DFT results

bare W(110), surface W atom (bonded to 10 W, and to F of the adsorbate; level with the adsorbate-free surface's top heavy atom; one of 8 alike) beside reacted MoF6 (split into F4Mo (on W) and 2 × F (on W)), coverage 0.88 per nm² / r²SCAN on r²SCAN+rVV10 geometries (remark: other products may be lower) / ground-state partial charge on W from Bader analysis 0.29 e / final-state Bader charge of W, including the core-hole charge -0.30 e / site-resolved W spin moment in the electronic ground state 0.00 μ_B / μ_spin(W) with the core hole -0.11 μ_B / difference between the highest and lowest initial-state W 4f7/2 shifts of like atoms 0.28 eV